With r2SCAN, we obtain for Cd5Se3Te2 [R3m, rhombohedral] (uniaxial strain ∥ [0001]: -1.5%) (remark: without LO-TO splitting) a top optical phonon of 195 cm⁻¹.

With SCAN, we obtain for MgZnO2 [P3m1, trigonal] a volume of 11.7 Å³ per atom.

Calculations on CaBi2SnO6 [R3, rhombohedral] with PBEsol (remark: without LO-TO splitting) yield a top optical phonon of 593 cm⁻¹.

With r2SCAN, we obtain for AlBN2 [R3m, rhombohedral] (uniaxial strain ∥ [0001]: +1.6%) a lattice constant a of 2.846 Å, a lattice constant c of 14.19 Å, a density of 3.293 g/cm³, a mean distance to the nearest neighbour of 1.652 Å, a shortest distance from Al to its first shell of neighbours of 1.806 Å and a longest distance from Al to its first shell of neighbours of 1.898 Å.

Calculations on BaZn2Ni [R3m] with r²SCAN+SOC yield a volume of 22.5 Å³ per atom.

Calculations on Ti3NbC4 [R-3m, rhombohedral] with PBEsol (remark: without LO-TO splitting) yield a top optical phonon of 723 cm⁻¹.

With optB88-vdW, we obtain for CaCu2In [Fm-3m] (remark: doubtful: it includes the strain energy of another functional's geometry) an energy of formation of -0.20 eV per atom.

Calculations on BaPtGa [P63/mmc, hexagonal] with SevenNet-l3i5 (machine-learned potential) yield a lowest optical phonon at the zone centre (negative if imaginary) of 33.57 cm⁻¹.

Calculations on In6NP4As [P3m1] with PBEsol yield a shear modulus (Hill average) of 29.04 GPa, a Young's modulus (Hill average) of 76.34 GPa, an elastic constant C11 of 109.7 GPa, an elastic constant C12 of 49.00 GPa, an elastic constant C13 of 42.24 GPa and an elastic constant C33 of 131.7 GPa.

With SCAN0, we obtain for Mg4ZnS3Se2 [R3m, rhombohedral] a theoretical smallest direct gap of 4.274 eV.

Calculations on Ge2BiInSe5 [Cm] with PBEsol (remark: doubtful: the gap is so narrow that the bands may be crossed or inverted) yield a theoretical band gap of 0.14 eV.

With HSE06, we obtain for ZnHg4Te5 [R3m, rhombohedral] a volume of 34.0 Å³ per atom.

With PBEsol, we obtain for SrGa2S4 [I422, tetragonal] an elastic Debye temperature of 297.1 K.

With LDA, we obtain for Mg2HgZnTe4 [Pmm2, orthorhombic] (ε_biax = +1.6% in the (100) plane, all other strains zero) an energy relative to the unstrained cell of 4.862 meV/atom and a mean in-plane stress, positive in tension of 1.491 GPa.

With PBEsol, we obtain for Ba2Zn3CdO6 [C2, monoclinic] (remark: doubtful) a hole mass (harmonic mean over directions) of 1.018 m_e.

With PBEsol, we obtain for Sr4Sb2O [I4mm] a hole mass (harmonic mean over directions) of 0.268 m_e, a shear modulus (Hill average) of 27.27 GPa, a Young's modulus (Hill average) of 67.30 GPa, an elastic constant C11 of 92.48 GPa and an elastic constant C12 of 21.95 GPa.